Task: estimate the r2SCAN meta-GGA result for MgB2C2N2 [P-3m1, no. 164].
Answer: magnetic moment per atom 0.00 μB per atom

Task: estimate the r2SCAN meta-GGA result for CaNbO3 (calcium niobium oxide) [Pnma, no. 62].
Answer: resistivity ρ at 300 K 23.9 uOhm cm

Task: estimate the r2SCANh result for Bi2Ti2O7 [Cc].
Answer: calculated electronic band gap 3.63 eV
When Bi2Ti2O7 (Fd-3m) is measured, the band gap is 2.9 eV (powder).

Q: What does r2SCAN meta-GGA give for SrAg6Al4Ge2O12 [C2/m, no. 12]?
A: The lowest intraband plasma frequency over all polarization directions is 0.06 eV, the maximum directional plasma frequency ω_p,max is 4.48 eV, the plasma frequency ω_p along a is 4.47 eV, the b-axis plasma frequency is 4.48 eV, the ω_p,c is 1.00 eV and the rms Fermi velocity is 14.09 10⁵ m/s.

Q: What does r2SCAN+U give for CaCu2O3 (calcium copper oxide) [Cmmm, no. 65]?
A: The mean atomic volume is 11.9 Å³/atom.

Q: What does r2SCAN meta-GGA give for LaCoTeO6 [P6322]?
A: The mean atomic volume is 12.9 Å³/atom.

Q: What does HSE06 hybrid DFT give for KRhTe2 [R-3m]?
A: The calculated electronic band gap is 1.01 eV.

Task: estimate the HSE06 hybrid DFT result for Cu3PaSe4 [P-43m].
Answer: mean atomic volume 26.7 Å³/atom

Q: What does r2SCAN meta-GGA give for Hf6N5 (hafnium nitride) [C2/m, no. 12]?
A: The theoretical density is 13.66 g/cm³, the decomposition energy (negative if stable) is 39 meV atom⁻¹, the cohesive energy (E_coh) is 7.39 eV per atom and the electronic density of states at the Fermi level N(E_F) is 0.33 per eV per atom.

Task: estimate the r2SCAN meta-GGA result for indium(II) sulfide (InS) [Pnnm, no. 58].
Answer: B_0 27 GPa

Task: estimate the HSE06 hybrid DFT result for CuAsSe [Pnma].
Answer: calculated electronic band gap 0.15 eV

Task: estimate the r2SCAN meta-GGA result for SrCaZn2O4 (strontium calcium zinc oxide) [P21/c, no. 14].
Answer: theoretical density 5.20 g/cm³, decomposition energy (negative if stable) 38 meV atom⁻¹ and cohesive energy (E_coh) 4.61 eV per atom